Simulation summary

| Formula | Symmetry | Case | Theory | Remark | Result |
|---|---|---|---|---|---|
| zinc-blende SiGe (110) surface | F-43m | d_slab = 9.9 Å, hydrogen termination | HSE06@PBE | - | electron affinity 3.17 eV |
| Co1 Mn1 Ti1 V1 (110) surface | P4mm | 8.2 Å thick | DFT (PBEsol) | - | vacuum work function 4.55 eV |
| Ga2AlSbAs2 | Imm2 | (100) surface, 8.3 Å film | DFT (PBE) | doubtful: it includes the strain energy of another functional's geometry | E_surf 0.56 J m-2 |
| Ag1 Ge1 Sc1 | P-62m | As_Ge (next to 3 Ag and 6 Sc), 1 of 9 replaced | DFT (PBEsol) | - | DOS near E_F (about ±0.4 eV) 0.282 states/eV per atom |